When WNi8Sb in R-3m is calculated with r²SCAN, the formation enthalpy is 0.02 eV atom⁻¹.

We ran r²SCAN on monoclinic CoNi₃Pt₂ in P2/m and found that its formation enthalpy is -0.08 eV atom⁻¹.

When triclinic Tl₄TiS₄ in P1̄ is calculated with r²SCAN+rVV10, the formation enthalpy is -0.82 eV atom⁻¹.

We ran HSE06+D3 on rhombohedral DyGeSe₃ in R3̄ and found that its formation enthalpy is -1.20 eV atom⁻¹.